Calculated properties

r²SCAN run on BiCuF₅ [C2/c] finished: conduction-band effective mass = 4.60 m₀
r²SCAN run on GdTl3 [Pm-3m] finished: absolute local spin moment on Gd including SOC = 7.17 Bohr magnetons